Calculated properties

rev-vdW-DF2 run on Ru(C6H6)(tmm) adsorbed on Ru(0001), tmm: trimethylenemethane finished: vibrational zero-point energy change accompanying adsorption = -0.07 eV, Bader charge on the adsorbate (net) = -0.01 e, work-function difference between the surface with and without the adsorbate, one adsorbate per 1.59 nm² = -1.00 eV, wavenumber of the stiffest harmonic adsorbate mode = 3121 cm⁻¹
r²SCAN on r²SCAN+rVV10 geometries run on clean RuAl(110) surface, surface Ru atom (bonded to 6 Al and 4 Ru, and to Cl of the adsorbate; 0.1 Å above the adsorbate-free surface's top heavy atom; one of 2 alike) beside reacted BCl3 (split into BCl2 (on Ru) and Cl (on Al and Ru)), adsorbed at an areal density of 1.00/nm² (remark: other products may be lower) finished: atoms-in-molecules (AIM) charge on Ru in the ground state = -1.53 e, Bader charge of Ru with the core hole (hole charge included) = -1.40 e